r2SCAN+rVV10 gives monoclinic NiRa2Sb2 [C2/m] a calculated E_g of 0.00 eV.
r2SCAN+rVV10 gives orthorhombic PdKCsBr4 [Pmmm] a calculated E_g of 1.47 eV.
r2SCAN+U predicts that Pb8Fe3F24 [P-1] has a calculated E_g of 0.97 eV.
HSE06 hybrid DFT predicts that hexagonal InRhGe [P-62m] has a calculated E_g of 0.00 eV.
HSE06 hybrid DFT predicts that monoclinic Hg2SrO2Cl2 [P2_1/c] has a calculated E_g of 3.08 eV.
HSE06 hybrid DFT gives C10H21NO7 [P21] a calculated E_g of 6.51 eV.
HSE06 hybrid DFT gives tetragonal Co2BaN2 [I4/mcm] a calculated E_g of 1.36 eV.
r2SCAN meta-GGA predicts that Dy5Ge3B [P63/mcm] (remark: 4f levels left out) has a calculated E_g of 0.00 eV.